| compound | symmetry | functional | result |
|---|---|---|---|
| Mo1 S4 W1 | Cmm2 | r²SCAN+rVV10 | EFG Vzz (W) -18.9 ×10²¹ V/m²; W quadrupolar asymmetry parameter ηQ 0.03; EFG Vzz (Mo) -7.06 ×10²¹ V/m²; Mo quadrupolar asymmetry parameter ηQ 0.18; Mo quadrupolar coupling constant CQ (absolute value) 3.76 MHz; highest nuclear quadrupole resonance frequency of molybdenum 1.12 MHz |
| As2 Ba1 Cu1 Ni1 | I-4m2 | r²SCAN | EFG Vzz (Ba) -2.50 ×10²¹ V/m²; Ba quadrupolar asymmetry parameter ηQ 0.00; Ba quadrupolar coupling constant CQ (absolute value) 14.3 MHz; highest nuclear quadrupole resonance frequency of barium 7.13 MHz; EFG Vzz (Ni) 0.98 ×10²¹ V/m²; Ni quadrupolar asymmetry parameter ηQ 0.00 |
| CaYAuTe2Se | Cmcm | r²SCAN+rVV10 | EFG Vzz (Ca) -1.00 ×10²¹ V/m²; Ca quadrupolar asymmetry parameter ηQ 0.07; Ca quadrupolar coupling constant CQ (absolute value) 0.990 MHz; highest nuclear quadrupole resonance frequency of calcium 0.212 MHz; EFG Vzz (Y) -2.04 ×10²¹ V/m²; Y quadrupolar asymmetry parameter ηQ 0.56 |
| Br1 Cl2 Cs1 Sn1 | I4/mcm | r²SCAN+rVV10 | EFG Vzz (Br) 21.8 ×10²¹ V/m²; Br quadrupolar asymmetry parameter ηQ 0.00; Br quadrupolar coupling constant CQ (absolute value) 163 MHz; highest nuclear quadrupole resonance frequency of bromine 81.5 MHz; EFG Vzz (Cl) 9.61 ×10²¹ V/m²; Cl quadrupolar asymmetry parameter ηQ 0.05 |
| Ag4 Mg1 O8 Pd3 | C2/m | r²SCAN | EFG Vzz (Mg) 1.14 ×10²¹ V/m²; Mg quadrupolar asymmetry parameter ηQ 0.01; Mg quadrupolar coupling constant CQ (absolute value) 5.47 MHz; highest nuclear quadrupole resonance frequency of magnesium 1.64 MHz |
| Ca2 Fe2 N1 Si2 | C2/m | r²SCAN | EFG Vzz (Ca) 0.53 ×10²¹ V/m²; Ca quadrupolar asymmetry parameter ηQ 0.70; Ca quadrupolar coupling constant CQ (absolute value) 0.524 MHz; highest nuclear quadrupole resonance frequency of calcium 0.107 MHz; EFG Vzz (Fe) 1.09 ×10²¹ V/m²; Fe quadrupolar asymmetry parameter ηQ 0.78 |
| As1 Ga1 Sr2 Te5 | Cmc21 | r²SCAN+rVV10 | EFG Vzz (Ga) -2.28 ×10²¹ V/m²; Ga quadrupolar asymmetry parameter ηQ 0.87; Ga quadrupolar coupling constant CQ (absolute value) 9.42 MHz; highest nuclear quadrupole resonance frequency of gallium 5.26 MHz; EFG Vzz (As) -6.11 ×10²¹ V/m²; As quadrupolar asymmetry parameter ηQ 0.33 |
| NiC4O4·6H2O | P21/c | r²SCAN+U+rVV10 | EFG Vzz (Ni) 1.61 ×10²¹ V/m²; Ni quadrupolar asymmetry parameter ηQ 0.78; Ni quadrupolar coupling constant CQ (absolute value) 6.31 MHz; highest nuclear quadrupole resonance frequency of nickel 3.46 MHz |
| Na3AlO3 | P21/c | r²SCAN | EFG Vzz (Al) 3.34 ×10²¹ V/m²; Al quadrupolar asymmetry parameter ηQ 0.48; Al quadrupolar coupling constant CQ (absolute value) 11.8 MHz; highest nuclear quadrupole resonance frequency of aluminum 3.41 MHz |
| NaGaH3BP2O10 | C2/c | r²SCAN | EFG Vzz (P) 3.05 ×10²¹ V/m²; P quadrupolar asymmetry parameter ηQ 0.40 |
| Re1 Si3 U2 | P63/mmc | r²SCAN | EFG Vzz (Re) -5.56 ×10²¹ V/m²; Re quadrupolar asymmetry parameter ηQ 0.00; Re quadrupolar coupling constant CQ (absolute value) 261 MHz; highest nuclear quadrupole resonance frequency of rhenium 78.3 MHz; EFG Vzz (Si) -4.42 ×10²¹ V/m²; Si quadrupolar asymmetry parameter ηQ 0.71 |
| Pd7Ag | Fm-3m | r²SCAN | EFG Vzz (Ag) 0.00 ×10²¹ V/m² |
| Ga1 In5 Mg1 | P4/mmm | r²SCAN | EFG Vzz (Mg) 0.14 ×10²¹ V/m²; Mg quadrupolar asymmetry parameter ηQ 0.00; Mg quadrupolar coupling constant CQ (absolute value) 0.678 MHz; highest nuclear quadrupole resonance frequency of magnesium 0.204 MHz; EFG Vzz (Ga) 0.91 ×10²¹ V/m²; Ga quadrupolar asymmetry parameter ηQ 0.00 |
| Ca1 Ga4 Mg1 Pt2 | Amm2 | r²SCAN | EFG Vzz (Ca) 3.58 ×10²¹ V/m²; Ca quadrupolar asymmetry parameter ηQ 0.88; Ca quadrupolar coupling constant CQ (absolute value) 3.53 MHz; highest nuclear quadrupole resonance frequency of calcium 0.694 MHz; EFG Vzz (Mg) 1.82 ×10²¹ V/m²; Mg quadrupolar asymmetry parameter ηQ 0.92 |
| Ge1 La1 P1 Pd1 | P4/nmm | r²SCAN | EFG Vzz (La) 5.01 ×10²¹ V/m²; La quadrupolar asymmetry parameter ηQ 0.00; La quadrupolar coupling constant CQ (absolute value) 25.0 MHz; highest nuclear quadrupole resonance frequency of lanthanum 5.35 MHz; EFG Vzz (Ge) 1.13 ×10²¹ V/m²; Ge quadrupolar asymmetry parameter ηQ 0.00 |
| Al1 Mg2 Y1 | P4/mmm | r²SCAN | EFG Vzz (Al) 1.96 ×10²¹ V/m²; Al quadrupolar asymmetry parameter ηQ 0.00; Al quadrupolar coupling constant CQ (absolute value) 6.96 MHz; highest nuclear quadrupole resonance frequency of aluminum 2.09 MHz |